Formula, Case, Theory, Remark, Arrhenius E_a of the reaction from the adsorbed state at 250 °C [eV], "log10 k_fwd (k_fwd in s⁻¹, adsorbed reactant) at 250 °C"
a-SiO2 with a surface OH coverage of 4.1 per nm², "reaction OH* + MeSH → SMe* + H2O (MeSH = methanethiol), 1.45 nm² supercell, gas pressure 10 Pa", transition-state theory on HSE06-D3(BJ)//r²SCAN+rVV10, r2SCAN+rVV10 missed its lab check on sticking probabilities; one patch of a glass that a learned potential made; the adsorbed and transition states count from slightly different forms of the surface; the reference surface relaxed to a lower form; the slab has a lower form, 1.78, -6.3